r2SCAN gives BaPdIn2Sn (space group I4mm) a density of 7.25 g/cm^3, a signed distance to the hull of all other phases (positive above) of -13 meV/atom, a cohesive energy of the solid of 3.51 eV per atom and a DOS at the Fermi level of 0.40 per eV per atom.
r2SCAN+rVV10 gives tetragonal AgHg2GaSe4 (space group I-42m, No. 121) a density of 6.95 g/cm^3, a signed distance to the hull of all other phases (positive above) of 14 meV/atom and a cohesive energy of the solid of 2.67 eV per atom.
r2SCAN+rVV10 gives rhombohedral Sb3S2 (space group R-3m, No. 166) a density of 5.54 g/cm^3, a signed distance to the hull of all other phases (positive above) of 127 meV/atom, a cohesive energy of the solid of 2.99 eV per atom and a DOS at the Fermi level of 0.51 per eV per atom.
r2SCAN+U gives FePdF6 (space group R-3) a density of 4.55 g/cm^3 and a signed distance to the hull of all other phases (positive above) of 45 meV/atom.
r2SCAN+rVV10 gives perovskite HoVO3 a density of 7.95 g/cm^3 and a signed distance to the hull of all other phases (positive above) of -52 meV/atom.
r2SCAN+rVV10 gives Ga2SeS5 (space group P1) a density of 3.24 g/cm^3, a signed distance to the hull of all other phases (positive above) of 169 meV/atom and a cohesive energy of the solid of 3.36 eV per atom.
r2SCAN predicts that ZrOTe (space group P4/nmm) has a density of 6.28 g/cm^3, a signed distance to the hull of all other phases (positive above) of 35 meV/atom and a cohesive energy of the solid of 5.97 eV per atom.
r2SCAN+rVV10 gives monoclinic NbMo2O8 (space group C2/m, No. 12) a density of 4.10 g/cm^3, a signed distance to the hull of all other phases (positive above) of 91 meV/atom, a cohesive energy of the solid of 6.07 eV per atom and a DOS at the Fermi level of 0.29 per eV per atom.
r2SCAN gives Ru15InB24 (space group P3m1) a density of 8.22 g/cm^3, a signed distance to the hull of all other phases (positive above) of 111 meV/atom, a cohesive energy of the solid of 6.36 eV per atom and a DOS at the Fermi level of 0.19 per eV per atom.
r2SCAN gives Ta6CN2 (space group P-31m) a density of 15.46 g/cm^3, a signed distance to the hull of all other phases (positive above) of 21 meV/atom, a cohesive energy of the solid of 8.12 eV per atom and a DOS at the Fermi level of 0.30 per eV per atom.
r2SCAN predicts that AcAs5 (space group P21/m) has a density of 6.47 g/cm^3, a signed distance to the hull of all other phases (positive above) of 1 meV/atom and a cohesive energy of the solid of 3.58 eV per atom.
r2SCAN gives ThNb2N4 (space group Cmcm) a density of 9.07 g/cm^3, a signed distance to the hull of all other phases (positive above) of 76 meV/atom, a cohesive energy of the solid of 6.87 eV per atom and a DOS at the Fermi level of 0.21 per eV per atom.